Simulation summary

1. NaTl2InBr6 (#148): r2SCAN+rVV10 me* in the ab plane 1.2 mₑ, electron effective mass along c 0.56 mₑ
2. K2ScNpSe4 (#10): r2SCAN+rVV10 magnetization M 0.50 μB per atom
3. La4Pd3Ga (#25): r2SCAN meta-GGA 450 nm reflectance 45 %, 550 nm reflectance 51 %, 633 nm reflectance 52 %, 650 nm reflectance 53 %
4. C40H24S2 (#2): r2SCAN+rVV10 shifted to the HSE06 gap refractive index in the long-wavelength limit 2.33, electronic contribution to the dielectric constant 5.43, real part of the complex refractive index at 589 nm 1.39, optical birefringence (λ → ∞) 1.141, 589 nm birefringence 1.925, absorption threshold for vertical transitions at α = 1 μm⁻¹ 1.26 eV
5. Np3Rh4P4 (#71): r2SCAN meta-GGA shortest Rh–P bond length 2.45 Å, shortest Np–P bond length 2.78 Å
6. C11H6Li2N6O (#46): r2SCAN+rVV10 average QTAIM atomic volume of Li 3.2 Å^3, average QTAIM atomic volume of C 10.3 Å^3, average QTAIM atomic volume of O 17.6 Å^3, average QTAIM atomic volume of N 22.8 Å^3, average QTAIM atomic volume of H 6.7 Å^3
7. Sc5CS4 (#87): r2SCAN meta-GGA reflectance trough wavelength 550 nm, reflectance at the local minimum of the reflection spectrum 13 %
8. DyCoSn (Pnma): r2SCAN meta-GGA ρλ along the worst axis 46.9 ×10⁻¹⁶ Ω m²
9. Sc3Co2ZnIn3 (#174): r2SCAN meta-GGA shortest Co–In bond length 2.64 Å, shortest Sc–Co bond length 2.70 Å, shortest Zn–In bond length 2.72 Å
10. BaSrAg4 (Immm): r2SCAN meta-GGA ε2^inter(0.5 eV) 47, ε2^inter(0.75 eV) 22, ε2^inter(1 eV) 15, ε2^inter(1.25 eV) 16, ε2^inter(1.5 eV) 20, ε2^inter(2 eV) 12
11. Cu2WO5 (#12): r2SCAN meta-GGA effective mass of electrons 9.80 mₑ
12. Rb4PbBr6 (#167): r2SCAN+rVV10 4p orbital population per Rb atom (occupied states) 6.0, rubidium 4p band centre (filled states only, valence band top at zero) -9.64 eV, 6s orbital population per Pb atom (occupied states) 1.9, lead 6s band centre (filled states only, valence band top at zero) -6.25 eV, 6p orbital population per Pb atom (occupied states) 1.5, 4p orbital population per Br atom (occupied states) 5.6
13. Mn4P3 (#12): r2SCAN meta-GGA V/N 13.6 Å³/atom
14. SrLaAl (#194): r2SCAN meta-GGA L* (CIELAB colour) 79, CIELAB a* 1, b* (CIELAB color) 4, chroma C* 5
15. La4MgMo2O12 (P-1): r2SCAN+U elastic constant C11 193 GPa, elastic constant C12 82.0 GPa, elastic constant C13 71.9 GPa, elastic constant C22 138 GPa, elastic constant C23 75.8 GPa, elastic constant C33 188 GPa
16. CoPdP (#129): r2SCAN meta-GGA (remark: metallic, and in good metals electrons carry most of the heat) electronic contribution to the thermal conductivity at room temperature (Wiedemann–Franz law) 30 W/m·K, Pugh ratio (K/G) 2.74, vl 5.80 km s⁻¹, shear wave velocity 2.88 km s⁻¹, Debye sound velocity vD 3.23 km s⁻¹, characteristic Debye temperature Θ 415 K, minimal lattice thermal conductivity (k_min) 1.2 W/m·K
17. Ti8FeCo2 (#12): r2SCAN meta-GGA V/N 15.0 Å³/atom
18. Rb3VS3 (#14): r2SCAN+rVV10 magnetization M 0.00 μB per atom
19. RbNa2HgF8 (#2): r2SCAN meta-GGA dNN(F–F) 1.95 Å, shortest Hg–F bond length 2.08 Å, shortest Na–F bond length 2.26 Å, shortest Rb–F bond length 2.77 Å
20. TlGaOS (Pca21): r2SCAN+rVV10 V/N 20.7 Å³/atom
21. LaPdSn2 (#11): r2SCAN meta-GGA intraband plasma frequency 3.95 eV, Fermi velocity vF (rms) 6.15 ×10⁵ m/s, interconnect figure of merit ρλ 20.8 ×10⁻¹⁶ Ω m², smallest intraband plasma frequency 2.90 eV, maximum plasma frequency 4.43 eV, ρλ along the most favorable axis 17.2 ×10⁻¹⁶ Ω m²
22. Au8Zn2Sb (#12): r2SCAN meta-GGA shortest Au–Zn bond length 2.65 Å, shortest Au–Sb bond length 2.89 Å
23. Ba2Au4ZnSi3 (P-4m2): r2SCAN meta-GGA G 34.9 GPa, Young's modulus E 91.5 GPa, lateral contraction ratio ν 0.31, density ρ 9.36 g/cm^3, bulk modulus 81.0 GPa, elastic anisotropy (universal index) 0.56
24. Sr2CoO4 (#12): r2SCAN+U magnetization 0.38 T, spin polarization at EF 100 %
25. CeHCl2 (P63/mmc): r2SCAN+rVV10 chlorine 3p band centre (filled states only, valence band top at zero) -4.33 eV
26. Ca3Rh4Ge4 (#71): r2SCAN meta-GGA hyperbolic spectral bandwidth Δ(ħω) 0.00 eV, average interband dielectric loss factor ε″ over the 800–2500 nm band 32
27. RbPuGe2Cl8 (P-1): r2SCAN+U V/N 32.5 Å³/atom
28. W2Rh2Pt (C2/c): r2SCAN meta-GGA PDOS(EF) of tungsten 5d orbitals per eV per atom of W 0.75, PDOS(EF) of rhodium 4d orbitals per eV per atom of Rh 0.55, PDOS(EF) of platinum 5d orbitals per eV per atom of Pt 0.37
29. Ba5In2Sb6 (#55): r2SCAN+rVV10 shortest In–Sb bond length 2.87 Å, dNN(Sb–Sb) 2.87 Å, shortest Ba–Sb bond length 3.50 Å
30. K2SrPaSe4 (#10): r2SCAN+rVV10 maximum local spin magnetic moment μ_spin within a sphere 0.98 μ_B
31. C26H24CuF2N4O8 (#2): r2SCAN+rVV10 conduction-band density-of-states effective mass 12 mₑ, CB effective density of states at room temperature 1e+21 cm^-3, spacing of the two lowest conduction bands in the spin channel of the CBM 0.79 eV, energy distance to the bottom of the conduction band of opposite spin 0.77 eV, density of states effective mass of holes 8.1 mₑ, Nv at room temperature 5.8e+20 cm^-3
32. Ba4PdP2 (#122): r2SCAN+rVV10 ΔEf -1.06 eV atom⁻¹